amorphous InGaZnO4 of low density (5.53 g/cm³), O atom (bonded to 1 In, 1 Ga and 1 Zn; 2.38 Å from the defect) at interstitial H (charge +1; as a hydroxyl; nearest metals Ga at 2.3 Å, Zn at 2.6 Å, Zn at 2.9 Å, Zn at 3.6 Å and Zn at 3.6 Å) | HSE06 on r2SCAN geometries (remark: such values missed their lab check; a learned potential made the glass; includes a lasting rearrangement of the glass) | electric quadrupole coupling constant C_Q of the O-17 nucleus 5.48 MHz
amorphous oxide with a metal composition of In:Ga:Zn = 4:1:1, O atom (bonded to 3 In; to 3 In and 1 Ga without the defect; 2.72 Å from the defect) at an O vacancy holding one H (charge -1; as H on metal; the missing O was bonded to 2 In and 2 Ga; nearest metals Ga at 1.8 Å, Ga at 2.2 Å, In at 2.3 Å, In at 2.3 Å and Ga at 3.4 Å) | LAK on r2SCAN geometries (remark: such values missed their lab check; a learned potential made the glass; the structure isn't a minimum in HSE06; it may ionize in a larger cell; metals trap two of the electrons, and in HSE06 such forms are almost never as stable as charge +1; the sign means little, as η is near 1) | electric quadrupole coupling constant C_Q of the O-17 nucleus 2.81 MHz
amorphous oxide with a metal composition of In:Ga:Zn = 10:1:1, O atom (bonded to 4 In; 3.26 Å from the defect) at an O vacancy (charge +2; the missing O was bonded to 2 In, 1 Ga and 1 Zn; nearest metals Zn at 1.9 Å, In at 2.3 Å, In at 2.5 Å, Ga at 2.5 Å and Ga at 3.6 Å) | LAK on r2SCAN geometries (remark: such values missed their lab check; a learned potential made the glass) | electric quadrupole coupling constant C_Q of the O-17 nucleus -3.05 MHz
amorphous oxide with a metal composition of In:Ga:Zn = 1:1:2, O atom (bonded to 2 Ga and 1 Zn; 3.52 Å from the defect) at interstitial H (charge +1; as a hydroxyl; nearest metals Zn at 2.2 Å, Zn at 2.5 Å, Zn at 2.5 Å, In at 2.7 Å and Zn at 3.1 Å) | r2SCAN (remark: such values missed their lab check; a learned potential made the glass) | electric quadrupole coupling constant C_Q of the O-17 nucleus 4.54 MHz | ηQ 0.73